First-principles data

1. α-cristobalite SiO2(101) with 4.9 single silanols per nm², reaction O-H* + GeCl4 + NMe3 → O-GeCl3* + NMe3·HCl (first ligand exchange), 1.63 nm² cell: transition-state theory on HSE06-D3(BJ)//r2SCAN+rVV10 (remark: r2SCAN+rVV10 missed its lab check on barriers; the products lie above the transition state) log10 of the rate constant (s⁻¹) for reaction from the adsorbed state at 100 °C 2.9, log10 of the rate constant (s⁻¹) for reaction from the adsorbed state at 200 °C 4.8, log10 of the rate constant (s⁻¹) for reaction from the adsorbed state at 300 °C 6.0, log10 of the rate constant (s⁻¹) for reaction from the adsorbed state at 400 °C 6.8
2. β-Si3N4(0001) with 6.0 NH2 and 6.0 NH per nm², etch step (*N)2(*NH)ZrF + HF(g) + H2O(g) → (*N)2ZrF2···*NH2 + H2O(g) (HF adding across the Zr-N back bond (to *NH), with H2O as the proton's relay; Zr in place of the reacting Si atom; the site also has a dative bond to *NH), 1.50 nm² cell: transition-state theory on rev-vdW-DF2//r2SCAN+rVV10 (remark: r2SCAN+rVV10 missed its lab check on barriers; a proton is already shared or passed in the adsorbed state) log10 of the rate constant in s⁻¹ for reaction from the adsorbed state at 25 °C 1.9, log10 of the rate constant in s⁻¹ for reaction from the adsorbed state at 250 °C 6.3, log10 of the rate constant in s⁻¹ for reaction from the adsorbed state at 600 °C 8.6
3. hydroxylated α-Al2O3(0001) with 15.3 bridging OH per nm², reaction O-Zr(NMe2)3* + H2O → O-Zr(NMe2)2(OH)* + HNMe2 (co-reactant's ligand exchange; following O-H* + Zr(NMe2)4 → O-Zr(NMe2)3* + HNMe2; the grafted Zr is bonded to one O and two OH of the surface), simulation box cross-sectional area: 1.37 nm2: transition-state theory on RPBE//r2SCAN+rVV10 (remark: r2SCAN+rVV10 missed its lab check on barriers; a lower path may exist) lg(k/s⁻¹) from an intermediate at 100 °C 3.8, lg(k/s⁻¹) from an intermediate at 200 °C 5.4, lg(k/s⁻¹) from an intermediate at 300 °C 6.5, lg(k/s⁻¹) from an intermediate at 400 °C 7.3
4. otherwise bare Ge(001)-(2×1) strained +1.5% in plane, reaction PH2* → PH* + H* (decomposition of an adsorbed fragment; the group's H moves to a surface Ge atom that is two bonds from its site, and its P atom bonds to a surface Ge atom that is two bonds from its site) at the two atoms of one dimer (Ge-PH2 and Ge-H), slab model with a 2.64 nm² lateral cell: transition-state theory on HSE06-D3(BJ)//r2SCAN+rVV10 (remark: r2SCAN+rVV10 missed its lab check on barriers; a state with two lone dangling bonds may have a lower, spin-polarized form; a structure isn't fully relaxed; its electronic state is in doubt; the path was followed in a higher electronic state) log10 of k in 1/s for the activated step at a temperature of 300 °C -1.1, log10 of k in 1/s for the activated step at a temperature of 400 °C 1.0, log10 of k in 1/s for the activated step at a temperature of 500 °C 2.5
5. otherwise H-covered Ge(001)-2×1, reaction F* + H* → HF(g) (recombinative desorption) at the two atoms of one dimer (Ge-F and Sn-H), 2.56 nm² cell: transition-state theory on HSE06-D3(BJ)//r2SCAN+rVV10 (remark: r2SCAN+rVV10 missed its lab check on barriers) log10 of k in 1/s for the activated step at a temperature of 300 °C -2.0, log10 of k in 1/s for the activated step at a temperature of 400 °C 0.3, log10 of k in 1/s for the activated step at a temperature of 500 °C 1.9
6. H-covered Si0.5Ge0.5(100) surface (2×1, 1 H on each dimer atom), etch step (*GeH)(*Si)2Si(OH) + H2O(g) → (*Si)2Si(OH)2 + *GeH2 (H2O breaking the Si-Ge dimer bond), Si site with initial bond lengths Si–O 1.66 Å, Si–Si 2.35 and 2.36 Å, Si–Ge 2.47 Å, cleavage of the 2.47 Å bond, 1.22 nm² surface cell: transition-state theory on HSE06-D3(BJ)//r2SCAN+rVV10 with a ωB97M-V cluster correction (remark: r2SCAN+rVV10 missed its lab check on barriers; one random arrangement of the alloy) log10 of the rate constant in s⁻¹ for reaction from the adsorbed state at 25 °C -8.6, log10 of the rate constant in s⁻¹ for reaction from the adsorbed state at 250 °C -0.1, log10 of the rate constant in s⁻¹ for reaction from the adsorbed state at 600 °C 4.5
7. otherwise H-covered 2×1 surface of 3C-SiC(001), reaction CH3* → CH2* + H* (decomposition of an adsorbed fragment; the group's H moves to a surface Si atom that is bonded to its site) at the two atoms of one dimer (Si-CH3 and bare Si), slab model with a 1.52 nm² lateral cell: transition-state theory on ωB97M-V//r2SCAN+rVV10 (remark: r2SCAN+rVV10 missed its lab check on barriers) log10 of k in 1/s for the activated step at a temperature of 1100 °C 4.9, log10 of k in 1/s for the activated step at a temperature of 1350 °C 6.3, log10 of k in 1/s for the activated step at a temperature of 1600 °C 7.3